Computed values

1T-zirconium ditelluride | OFR2 | average DOS within approximately ±0.4 eV of the Fermi level: 0.281 states/eV per atom
ScNi₂P₂ [I4/mmm], (100)-oriented surface, 3.7 Å film | PET-OMat-S (machine-learned potential) | surface energy: 1.4 J/m^2
lanthanum fluoride selenide (LaSeF) [P6₃/mmc], (112̄0)-oriented surface, 6.3 Å film | DFT-LDA (remark: doubtful: it includes the strain energy of another functional's geometry) | surface energy: 1.1 J/m^2
KNaGe2As2 [P3m1], (11-20) surface, 3.8 Å film | HSE03 | calculated lowest direct band-gap energy E_dir: 1.392 eV
BiInSb2Se6 [Cm], sheet, 1 layer | rVV10 (remark: doubtful) | VBM depth below vacuum: 5.7 eV
MoNi₂Si₂ [P4/mbm] | r2SCAN meta-GGA | average DOS within approximately ±0.2 eV of the Fermi level: 0.136 states/eV per atom
ordered InP₀.₅Sb₀.₅ [Ima2] | PET-MAD-S 1.6 (machine-learned potential) | min. optical phonon freq. at Γ (imag. as negative): 34.54 cm-1
diindium pentatelluride (In₂Te₅) [C2/m], sheet, 2 layers | mTASK | calculated lowest direct band-gap energy E_dir: 1.840 eV
Ca₂Pt₃Sn [R3̄m], substitutional Au impurity at the Pt site (AuPt), 1 in 12 | r²SCAN+rVV10 | average DOS within approximately ±0.4 eV of the Fermi level: 0.421 states/eV per atom
BaSrCa2Te8 [P422] | DFT-LDA (remark: doubtful: it includes the strain energy of another functional's geometry) | enthalpy of mixing ΔH_mix from the P4/nbm end members BaCaTe₄ and SrCaTe₄: 2.257 meV per atom
TaB [Fm-3m] | r2SCAN meta-GGA | average DOS within approximately ±0.4 eV of the Fermi level: 0.187 states/eV per atom
TaW₂ [I4/mmm], substitutional vanadium impurity at the W site, 1 in 18 | r2SCAN meta-GGA | substitutional energy: 0.2 eV
Y₂Au [Pnma], (001)-oriented surface, 13.3 Å film | r²SCAN+D3(BJ) | vacuum work function: 2.8 eV
PbAl₂TiO₆ [C2/c], (001)-oriented surface, 11.1 Å film | HSE06 hybrid DFT | surface energy: 1.0 J/m^2
CaScZn₄ [F4̄3m], substitutional Hg impurity at the Zn site (HgZn), 1 in 16 | DFT (PBEsol) | average DOS within approximately ±0.4 eV of the Fermi level: 0.567 states/eV per atom
MgCd5Te6 [Cm], (010) surface, 13.7 Å film | HSE06 hybrid DFT | calculated lowest direct band-gap energy E_dir: 2.204 eV